Simulation summary

Q: What does r2SCAN+rVV10 give for KTlAg2Br6 [R3]?
A: The electrons per atom (filled shells, K 3p) is 6.0, the band centre from the valence band top (filled shells, K 3p) is -12.88 eV, the electrons per atom (filled shells, Tl 6s) is 1.2, the band centre from the valence band top (filled shells, Tl 6s) is -6.47 eV, the electrons per atom (filled shells, Tl 6p) is 1.4 and the electrons per atom (filled shells, Ag 4d) is 9.9.